Simulation summary

Crystal  System  Functional  Remark  Result
SiO2/GaN(1-100) interface with a nearby nitrogen vacancy  in GaN, 1.7 Å from interface 1, bonded to 4 Ga atoms  TASK  one site in one model; includes a wider rearrangement of the stack; the same calculation in HSE06 missed its lab check  spacing of the (q/q−1) and (q+1/q) charge transition levels, U_eff = ε(q/q−1) − ε(q+1/q), at q = -1 1.01 eV; spacing of the (q/q−1) and (q+1/q) charge transition levels, U_eff = ε(q/q−1) − ε(q+1/q), at q = -2 0.45 eV
Si vacancy near the interface of SiO2 on the polar faces of 4H-SiC (model 3)  Si-face (0001) 4H-SiC/SiO2 interface 1, 0.6 Å into the 4H-SiC, 3C+1O coordination  TASK  one site in one model; the defect moves or rebonds away from this site; includes a wider rearrangement of the stack; its rebonding leaves an atom further out short of a bond; a broken-symmetry spin state; the same calculation in HSE06 missed its lab check  spacing of the (q/q−1) and (q+1/q) charge transition levels, U_eff = ε(q/q−1) − ε(q+1/q), at q = +1 1.33 eV; spacing of the (q/q−1) and (q+1/q) charge transition levels, U_eff = ε(q/q−1) − ε(q+1/q), at q = 0 -0.08 eV
interstitial-type O defect near the interface of a monoclinic HfO2(001) layer on non-crystalline SiO2  2.1 Å into the monoclinic HfO2 from interface 1, bonded to 1 O at charge +2, bonded to 1 Hf + 2 Si at charge -2  DFT-r2SCAN  one site in one model; includes a wider rearrangement of the stack; the defect moves or rebonds away from this site; not converged with the cell's size; the same calculation in HSE06 missed its lab check  spacing of the (q/q−1) and (q+1/q) charge transition levels, U_eff = ε(q/q−1) − ε(q+1/q), at q = -1 -0.45 eV
missing nitrogen atom near the interface of Al0.5Ga0.5N coherently grown on GaN(0001)  distance 1.5 Å into the Al0.5Ga0.5N from interface 2, N-face GaN(000-1) against Al0.5Ga0.5N, site coordinated by 2 Al + 2 Ga  DFT-r2SCAN  one site in one model; the same calculation in HSE06 missed its lab check  spacing of the (q/q−1) and (q+1/q) charge transition levels, U_eff = ε(q/q−1) − ε(q+1/q), at q = +2 -0.02 eV; spacing of the (q/q−1) and (q+1/q) charge transition levels, U_eff = ε(q/q−1) − ε(q+1/q), at q = +1 2.67 eV; spacing of the (q/q−1) and (q+1/q) charge transition levels, U_eff = ε(q/q−1) − ε(q+1/q), at q = 0 0.36 eV
interface-adjacent O vacancy for o-Hf0.5Zr0.5O2(100) on a-Al2O3  site with 2 Al, 1 Hf and 1 Zr neighbors in amorphous Al2O3, 0.1 Å away from interface 2  DFT-r2SCAN  one site in one model; a broken-symmetry spin state; the same calculation in HSE06 missed its lab check  spacing of the (q/q−1) and (q+1/q) charge transition levels, U_eff = ε(q/q−1) − ε(q+1/q), at q = -1 0.32 eV
near-interface oxygen vacancy in a-ZrO2/a-SiO2  0.6 Å from interface 2 in a-ZrO2, coordinated by 1 Si and 2 Zr  HISS  one site in one model; a nearby site is lower; a lower state of another sort isn't counted; includes a wider rearrangement of the stack; not converged with the cell's size; the same calculation in HSE06 missed its lab check  spacing of the (q/q−1) and (q+1/q) charge transition levels, U_eff = ε(q/q−1) − ε(q+1/q), at q = 0 2.23 eV
HfO2/GaN(0001) interface with a nearby oxygen vacancy  HfO2/GaN interface #1 (Ga-polar, (0001)), 3.3 Å on the amorphous HfO2 side, bonded to 4 Hf  HISS  one site in one model; not converged with the cell's size; the same calculation in HSE06 missed its lab check  spacing of the (q/q−1) and (q+1/q) charge transition levels, U_eff = ε(q/q−1) − ε(q+1/q), at q = 0 1.01 eV; spacing of the (q/q−1) and (q+1/q) charge transition levels, U_eff = ε(q/q−1) − ε(q+1/q), at q = -1 -0.04 eV
near-interface Si vacancy in Si4O5N2/Si(001)  5.1 Å from interface 1 into the Si, bonded to 4 Si atoms  DFT-r2SCAN  one site in one model; a nearby site is lower; a lower state of another sort isn't counted; the same calculation in HSE06 missed its lab check  spacing of the (q/q−1) and (q+1/q) charge transition levels, U_eff = ε(q/q−1) − ε(q+1/q), at q = -1 0.15 eV
missing arsenic atom near the interface of In0.5Ga0.5As coherently grown on InP(001)  at a depth of 6.6 Å in the In0.5Ga0.5As from interface 1, with 2 Ga + 2 In as nearest neighbors  DFT-HSE06  one site in one model; not converged with the cell's size; this method missed its lab check  spacing of the (q/q−1) and (q+1/q) charge transition levels, U_eff = ε(q/q−1) − ε(q+1/q), at q = 0 -0.10 eV; spacing of the (q/q−1) and (q+1/q) charge transition levels, U_eff = ε(q/q−1) − ε(q+1/q), at q = -1 0.48 eV
Al2O3/In0.5Ga0.5As(110) interface with a nearby oxygen vacancy  2.5 Å into the amorphous Al2O3 from interface 2, the lower (110) face of In0.5Ga0.5As against Al2O3, at a site bonded to 3 Al  TASK  one site in one model; includes a wider rearrangement of the stack; not converged with the cell's size; a lower structure may be missing; the same calculation in HSE06 missed its lab check  spacing of the (q/q−1) and (q+1/q) charge transition levels, U_eff = ε(q/q−1) − ε(q+1/q), at q = +1 -1.46 eV
near-interface oxygen vacancy in a-Y2O3/a-SiO2  site in the amorphous Y2O3 film, 2.7 Å off interface 1, CN = 4 (Y)  TASK  one site in one model; a nearby site is lower; a lower state of another sort isn't counted; the same calculation in HSE06 missed its lab check  spacing of the (q/q−1) and (q+1/q) charge transition levels, U_eff = ε(q/q−1) − ε(q+1/q), at q = 0 0.61 eV
W on Hf's site near the interface of amorphous HfO2 on monolayer WSe2  5.9 Å into the amorphous HfO2 from interface 1, at a site bonded to 7 O  HISS  one site in one model; not converged with the cell's size; the same calculation in HSE06 missed its lab check  spacing of the (q/q−1) and (q+1/q) charge transition levels, U_eff = ε(q/q−1) − ε(q+1/q), at q = 0 1.81 eV
H at an interstitial site near the interface between the MoS2 monolayer and its amorphous SiO2 overlayer  at a depth of 0.4 Å inside the single-layer MoS2 measured from interface 1, with 1 O bond(s) in the +1 charge state and 1 H bond(s) in the -1 charge state  HISS  one site in one model; includes a wider rearrangement of the stack; the defect moves or rebonds away from this site; its depth differs with its charge; the same calculation in HSE06 missed its lab check  spacing of the (q/q−1) and (q+1/q) charge transition levels, U_eff = ε(q/q−1) − ε(q+1/q), at q = 0 0.10 eV
interstitial O in amorphous In-Ga-Zn oxide (In:Ga:Zn = 4:2:3)  at a site where it rests at charge 0 as a peroxide ion, with O bonded to In at 2.14 Å, In at 2.25 Å, In at 2.34 Å, and O bonded to In at 2.15 Å  DFT-r2SCAN  a learned potential made the glass; not checked against measurements, and a related check on crystals missed; a single hole may be bound too weakly; one site in one model; includes a lasting rearrangement of the glass  effective correlation energy U_eff -0.39 eV
extra O atom at an interstitial site near the amorphous Al2O3/amorphous In3GaZn2O8 interface  depth 2.8 Å in a-In3GaZn2O8 from interface 1, coordination: 1 In + 1 O + 1 Zn (q = +2), 1 Al + 2 In + 1 Zn (q = -2)  HISS  one site in one model; not converged with the cell's size; its depth differs with its charge; the same calculation in HSE06 missed its lab check  spacing of the (q/q−1) and (q+1/q) charge transition levels, U_eff = ε(q/q−1) − ε(q+1/q), at q = 0 1.12 eV; spacing of the (q/q−1) and (q+1/q) charge transition levels, U_eff = ε(q/q−1) − ε(q+1/q), at q = -1 -1.74 eV
interstitially incorporated H close to where an amorphous Al2O3 film meets bixbyite-phase In2O3(001)  2.6 Å into the bixbyite In2O3 from interface 2, bonded to 1 O at charge +1, bonded to 1 Al + 1 In at charge -1  DFT-r2SCAN  one site in one model; not converged with the cell's size; its depth differs with its charge; the same calculation in HSE06 missed its lab check  spacing of the (q/q−1) and (q+1/q) charge transition levels, U_eff = ε(q/q−1) − ε(q+1/q), at q = 0 -3.72 eV